Cu2ZnGaSi2P3S3 in P2 | DFT-HSE06 | HSE06 conduction-band complexity factor: 1.4 | minimum eigenvalue of the electron effective mass tensor at the HSE06 level: 0.25 m0 | minimum same-k energy spacing from the lowest conduction band to the next near the conduction band minimum in HSE06: 0.13 eV | assured n-type complexity factor calculated with the HSE06 hybrid functional: 1.4 | assured m*_DOS,e (HSE06): 0.49 m0 | min[E_CB2(k) − E_CB1(k)] for k near the CBM (HSE06, up to 5 eV): 0.13 eV
InSiPS in Cmc2_1 | DFT-HSE06 | HSE06 conduction-band complexity factor: 1.6 | minimum eigenvalue of the electron effective mass tensor at the HSE06 level: 0.32 m0 | maximum eigenvalue of the electron effective mass tensor at the HSE06 level: 0.79 m0 | minimum same-k energy spacing from the lowest conduction band to the next near the conduction band minimum in HSE06: 0.45 eV | assured n-type complexity factor calculated with the HSE06 hybrid functional: 1.6 | assured m*_DOS,e (HSE06): 0.57 m0
Mg2SeS in R-3m | DFT-HSE06 | HSE06 conduction-band complexity factor: 6.1 | maximum eigenvalue of the electron effective mass tensor at the HSE06 level: 1.90 m0 | minimum same-k energy spacing from the lowest conduction band to the next near the conduction band minimum in HSE06: 0.60 eV | assured n-type complexity factor calculated with the HSE06 hybrid functional: 6.1 | assured m*_DOS,e (HSE06): 1.66 m0 | min[E_CB2(k) − E_CB1(k)] for k near the CBM (HSE06, up to 5 eV): 0.60 eV
Sr4As2O in I4/mmm | DFT-HSE06 | HSE06 conduction-band complexity factor: 1.2 | minimum eigenvalue of the electron effective mass tensor at the HSE06 level: 0.23 m0 | maximum eigenvalue of the electron effective mass tensor at the HSE06 level: 0.85 m0 | minimum same-k energy spacing from the lowest conduction band to the next near the conduction band minimum in HSE06: 0.62 eV | assured n-type complexity factor calculated with the HSE06 hybrid functional: 1.2 | assured m*_DOS,e (HSE06): 0.34 m0